First-principles data

| compound | method | remark | forward barrier E_a,fwd, referenced to the adsorbed reactant [eV] |
|---|---|---|---|
| the reaction SiI2CH3* → CH3* + SiI2* on Mo(110) | r2SCAN+rVV10//rev-vdW-DF2 | the same calculation in rev-vdW-DF2 missed its lab check; a reactant or product has no intact minimum; further bonds break past the saddle | 1.05 |